Simulation summary

formula; case; functional; remark; enthalpy change from the free reactants at 298 K [kJ/mol]
reactant adduct in the vapor-phase protolysis step Ti(OH)₂Cl₂ + H₂O → Ti(OH)₃Cl + HCl; singlet; r2SCAN-D4//ωB97X-D3(BJ); not checked against measurements; -40.9